First-principles data

bcc W(110) on a cubic Si(110) substrate by r2SCAN+rVV10 (remark: this method failed a lab check: work of separation) => ideal work of separation 4.17 J m⁻²
bcc Li(110) on a cubic TmMg(110) substrate, lattice match 2 by r2SCAN+rVV10 => ideal work of separation 1.41 J m⁻², shortest interatomic distance across the interface 2.90 angstrom, contact potential difference (CPD) -0.584 eV
cubic ZnS(100) on a tetragonal Ca2ZnN2(001) substrate by r2SCAN+rVV10 => ideal work of separation 1.11 J m⁻², shortest interatomic distance across the interface 1.92 angstrom, interface dipole barrier 2.58 eV
cubic KZnF3(110) on a tetragonal SnO2(100) substrate by r2SCAN+rVV10 => ideal work of separation 1.55 J m⁻², shortest interatomic distance across the interface 2.00 angstrom, interface dipole barrier -0.847 eV
orthorhombic SrHfO3(001) on a cubic RbBr(110) substrate by r2SCAN+rVV10 => ideal work of separation 0.639 J m⁻², shortest interatomic distance across the interface 2.63 angstrom, interface dipole barrier 1.62 eV
orthorhombic BaMgF4(010) on a cubic BaSnO3(110) substrate, lattice match 2 by r2SCAN+rVV10 => ideal work of separation 1.01 J m⁻², shortest interatomic distance across the interface 2.05 angstrom, interface dipole barrier -0.106 eV
cubic GaAs(110) on a zircon-type HfSiO4(101) substrate by r2SCAN+rVV10 => ideal work of separation 0.532 J m⁻², shortest interatomic distance across the interface 1.98 angstrom, interface dipole barrier 0.437 eV
rutile RuO2(100) on a hexagonal CaP(10-10) substrate by r2SCAN+rVV10 (remark: this method failed a lab check: work of separation) => ideal work of separation 3.25 J m⁻²
tetragonal BiOF(001) on a cubic BAs(110) substrate by r2SCAN+rVV10 => ideal work of separation 0.469 J m⁻², shortest interatomic distance across the interface 1.44 angstrom, interface dipole barrier -1.48 eV
tetragonal AlGaAs2(100) [zincblende (110)] on an orthorhombic Ca2SnO4(101) substrate by r2SCAN+rVV10 => ideal work of separation 1.36 J m⁻², shortest interatomic distance across the interface 1.76 angstrom, interface dipole barrier 1.82 eV
rhombohedral MoS2(0001) on a trigonal Ge2Sb2Te5(0001) substrate by r2SCAN+rVV10 => ideal work of separation 0.281 J m⁻², shortest interatomic distance across the interface 3.55 angstrom, interface dipole barrier 0.197 eV
hexagonal Zr5Ge3(10-10) on a hexagonal Hf(0001) substrate by r2SCAN+rVV10 => ideal work of separation 3.72 J m⁻², shortest interatomic distance across the interface 2.78 angstrom, contact potential difference (CPD) -0.968 eV
tetragonal MoSi2(001) on a half-Heusler YPtSb(110) substrate by r2SCAN+rVV10 (remark: this method failed a lab check: work of separation) => ideal work of separation 2.55 J m⁻²
R-3m RbTmS2(10-14) on Pm-3m KZnF3(110) by r2SCAN+rVV10 => ideal work of separation 0.523 J m⁻², shortest interatomic distance across the interface 2.20 angstrom, interface dipole barrier 0.116 eV
rock-salt ThSe(100) on a cubic ZnS(110) substrate by r2SCAN+rVV10 (remark: this method failed a lab check: work of separation) => ideal work of separation 0.637 J m⁻²
cubic LaMg(100) on a fcc Cu(100) substrate, lattice match 4 by r2SCAN+rVV10 => ideal work of separation 2.32 J m⁻², shortest interatomic distance across the interface 2.63 angstrom, contact potential difference (CPD) -2.01 eV
TiAl(101) on HfO2(111) (baddeleyite structure) by r2SCAN+rVV10 (remark: this method failed a lab check: a work of adhesion's change between two substrates) => ideal work of separation 1.63 J m⁻², work of adhesion (limited to the metal's work of cohesion) 1.63 J m⁻², equilibrium wetting angle θeq 102 °
body-centered tetragonal In(001) on a tetragonal FePt(101) substrate by r2SCAN+rVV10 => ideal work of separation 2.31 J m⁻², shortest interatomic distance across the interface 2.66 angstrom, contact potential difference (CPD) -0.799 eV
cubic NaCl(100) on a cubic BaTe(100) substrate by r2SCAN+rVV10 => ideal work of separation 0.273 J m⁻², shortest interatomic distance across the interface 3.21 angstrom, interface dipole barrier -0.432 eV
cubic CdS(110) on a cubic PbS(100) substrate, lattice match 3 by r2SCAN+rVV10 => ideal work of separation 0.393 J m⁻², shortest interatomic distance across the interface 2.73 angstrom, interface dipole barrier 1.24 eV
bcc K(111) on a trigonal HfSe2(0001) substrate by r2SCAN+rVV10 (remark: this method failed a lab check: work of separation) => ideal work of separation 0.898 J m⁻²
P21/c As2Se3(010) on R-3m BaTiF6(01-12) by r2SCAN+rVV10 => ideal work of separation 0.206 J m⁻², shortest interatomic distance across the interface 2.84 angstrom, interface dipole barrier 0.0262 eV
hexagonal Ti5Si3(10-10) on a cubic Bi4Si3O12(110) substrate by r2SCAN+rVV10 (remark: this method failed a lab check: work of separation) => ideal work of separation 3.25 J m⁻²
body-centered tetragonal In(001) on a cubic LaRh2(100) substrate, lattice match 2 by r2SCAN+rVV10 => ideal work of separation 2.74 J m⁻², shortest interatomic distance across the interface 2.66 angstrom, contact potential difference (CPD) 0.142 eV